Calculated properties

crystal & symmetry & system & theory & result \\
\hline
Sc$_{4}$SiTe$_{3}$ & No. 13 & (121) facet & r2SCAN & vacuum work function 3.50 eV \\
Ba8Sr2Mg2Ga2OsTa2W3O30 & Immm & - & r²SCAN+U & crystal density 7.73 g cm⁻³; signed distance to the hull of all other phases (positive above) 56 meV per atom \\
NiV$_{3}$B$_{5}$ & No. 63 & - & r2SCAN & intrinsic resistivity at 300 K 26.9 μΩ cm \\
Ga$_{5}$ZnTa$_{2}$ & No. 115 & (113) facet & r2SCAN & vacuum work function 4.22 eV \\
NF$_{3}$ & No. 217 & (310) facet & r²SCAN+rVV10 & surface energy γ 0.07 J/m2 \\
zavaritskite (BiOF) & - & - & r²SCAN+rVV10 & enthalpy of formation -2.01 eV/atom \\
Sr4CrTiV2O12 & Cmmm & - & r²SCAN+U & signed distance to the hull of all other phases (positive above) 26 meV per atom \\
NiCoFe$_{2}$ & No. 123 & (110) facet & r2SCAN & surface energy γ 2.12 J/m2 \\